At the SCAN level, an aluminum atom occupying a magnesium lattice site (Al_Mg) (next to 1 S and 3 Se) in Mg₃SSeTe in #156 (sublattice concentration 1/12) (remark: doubtful) shows a net spin moment of the cell of 0.444 μB and a largest spin moment on one atom of 0.059 μB.
At the PET-OMat-S (machine-learned potential) level, a gallium atom occupying a titanium lattice site (Ga_Ti) in vacancy-ordered double perovskite Rb₂TiCl₆ (sublattice concentration 1/4) shows a substitution energy of 3.76 eV.